Simulation summary

HSE06@PBE run on monoclinic Li2SeO3 (Cc, monoclinic) finished: theoretical band gap = 5.01 eV
PBEsol+D3(BJ) run on Janus SnSSe (P3m1, trigonal) finished: bulk modulus = 46 GPa
revPBE run on trigonal ordered Hf1.5Zr1.5O (P321, trigonal), 1 + 1 superlattice finished: density of states within about 0.4 eV of the Fermi level = 0.604 states/eV per atom
GGA-PBEsol run on tetragonal ordered Sn0.5Ge0.25Si0.25 (P-4m2, tetragonal) finished: volume = 27.7 Å³/atom
TPSS run on BaSrZrSnO6 (Pmmm), 1 + 1 superlattice (remark: doubtful) finished: mean electron mass = 0.41 m_e
rev-vdW-DF2 run on CrPI, sheet, two layers, parallel, P over a hollow finished: lattice constant a = 3.554 Å, mean distance to the nearest neighbour = 2.502 Å, height between the outermost atoms = 9.204 Å, spacing of the two layers' centres = 6.130 Å
r²SCAN run on trigonal ordered Mo0.5W0.5N (P3m1, trigonal), 4 + 4 superlattice finished: density of states within about 0.4 eV of the Fermi level = 0.342 states/eV per atom
GGA-PBE run on trigonal PdRh (P-3m1, trigonal), 3 + 3 superlattice finished: density of states within about 0.4 eV of the Fermi level = 1.470 states/eV per atom
r²SCAN run on trigonal Fe2Co2NiPd (P3m1, trigonal), 1 + 1 superlattice finished: density of states within about 0.4 eV of the Fermi level = 0.996 states/eV per atom, spin polarisation near the Fermi level = -72.57 %, largest spin moment on one atom = 2.941 μB
PET-MAD-S 1.6 (machine-learned potential) run on monoclinic Mg2Zn2S2SeTe (Pm, monoclinic), 1 + 1 superlattice finished: energy of formation = -1.12 eV/atom
HSE06@PBE run on MoTe2, sheet, two layers, turned 180°, Te over Mo (remark: doubtful: the step to a band edge, which was taken from another method's bands, may not hold here) finished: electron affinity = 3.56 eV
SevenNet-0 (machine-learned potential) run on orthorhombic ordered RhSi0.5Ge0.5 (Pmc21, orthorhombic), 1 + 1 superlattice finished: shear modulus (Hill average) = 41.79 GPa, Young's modulus (Hill average) = 115.3 GPa, highest zone-centre vibration of the computed cell = 325.6 cm⁻¹, Poisson's ratio (Hill average) = 0.379, longitudinal speed of sound in a polycrystal = 4.987 km/s, transverse speed of sound in a polycrystal = 2.198 km/s
r²SCAN+rVV10 run on MoSe2, sheet, two layers, turned 180°, Se over a hollow finished: ionization energy = 5.30 eV
PBE0@PBE run on triclinic Hf2SnSiO8 (P-1, triclinic), 1 + 1 superlattice finished: theoretical band gap = 5.32 eV
r²SCAN run on FeI2, sheet, two layers, parallel, I over I finished: density of states within about 0.2 eV of the Fermi level = 0.890 states/eV per atom, spin polarisation near the Fermi level = -100 %, largest spin moment on one atom = 3.504 μB
GGA-PBEsol run on orthorhombic ordered Hf0.5Ti0.5O2 (Cmmm, orthorhombic), 1 + 1 superlattice finished: mean distance from Hf to its 6 nearest neighbours = 2.062 Å
GGA-PBEsol run on orthorhombic NbWMo (Fmm2, orthorhombic) finished: density of states within about 0.4 eV of the Fermi level = 0.505 states/eV per atom
GGA-PBE run on hexagonal Pd2BiSn (P-6m2, hexagonal) finished: lattice constant a = 4.186 Å, lattice constant c = 5.798 Å, density = 10.20 g/cm³, mean distance to the nearest neighbour = 2.807 Å, mean distance from Pd to its 8 nearest neighbours = 2.839 Å
SevenNet-l3i5 (machine-learned potential) run on orthorhombic CsSnClIBr (Pmmm, orthorhombic), 2 + 2 superlattice finished: energy of formation = -1.26 eV/atom
rev-vdW-DF2 run on monoclinic HfZrS2SeTe (Pm, monoclinic), 2 + 2 superlattice finished: volume = 25.0 Å³/atom
r²SCAN run on WSeTe, sheet, two layers, parallel, Te over Se (remark: doubtful) finished: electron affinity = 4.57 eV
PBE+D3(BJ) run on trigonal ZrSnSe2S2 (P3m1, trigonal), 2 + 2 superlattice finished: density = 5.040 g/cm³, mean distance to the nearest neighbour = 2.615 Å, lattice constant a = 3.714 Å, lattice constant c = 11.92 Å, mean distance from S to its 3 nearest neighbours = 2.575 Å, mean distance from Se to its 3 nearest neighbours = 2.693 Å
SCAN run on TaSe2, sheet, two layers, parallel, Se over a hollow finished: density of states within about 0.2 eV of the Fermi level = 0.760 states/eV per atom
PET-MAD-S 1.6 (machine-learned potential) run on orthorhombic Na2Mg2SbAs (Pccm, orthorhombic), 2 + 2 superlattice finished: volume = 24.9 Å³/atom